[r2SCAN ΔSCF] amorphous InGaZnO4 generated with a cooling rate of 3 K/ps, Zn atom (neighbours O at 1.85, 1.90 and 2.02 Å; H at 1.66 Å; nearest metal Zn at 2.81 Å; 1.62 Å from the defect) at an O vacancy holding one H (charge -1; as H on metal; the missing O was bonded to 1 In, 1 Ga and 2 Zn; nearest metals Zn at 1.6 Å, Zn at 1.9 Å, Ga at 2.2 Å, In at 2.6 Å and Ga at 3.0 Å) (remark: not checked against measurements; a learned potential made the glass; metals trap two of the electrons, and in HSE06 such forms are almost never as stable as charge +1; without the cell's charged background, about 0.2 eV higher per unit of positive charge): ΔE_B(Zn 2p) with respect to the pristine-film Zn average = 0.23 eV